DFT results

PBEsol on HSE06 geometries gives the N(O)-B(Mg) complex in periclase (magnesium monoxide) (charge +1, spin 1/2, about Cs symmetry, nucleus: Mg with 5 O at 1.99 to 2.18 Å, 1 N at 2.23 Å and 1 B at 2.46 Å, 2.23 Å from the atom with the most spin, mean of 2 alike) (remark: this charge is never the stable one; the isotropic part lacks core polarization) a ²⁵Mg isotropic hyperfine coupling constant of 0.70 MHz and a b(²⁵Mg) = (A∥ − a)/2 of -0.59 MHz.